When an O atom (neighbours Ga at 1.97 Å (which has 5 O), Zn at 2.01 Å (4 O), Zn at 2.09 Å (4 O), In at 2.25 Å (5 O); 2.48 Å from the defect) at an O vacancy holding one H (charge +1; as H on metal; the missing O was bonded to 1 In, 1 Ga and 2 Zn; nearest metals Zn at 1.7 Å, Zn at 1.8 Å, Ga at 2.1 Å, In at 3.0 Å and Zn at 3.2 Å) in a-InGaZnO4 (cooling rate 3 K/ps) is calculated with r²SCAN (remark: such values missed their lab check; a learned potential made the glass; includes a lasting rearrangement of the glass), the ¹⁷O quadrupolar coupling constant C_Q is -3.38 MHz and the asymmetry ηQ of the quadrupole coupling tensor is 0.86.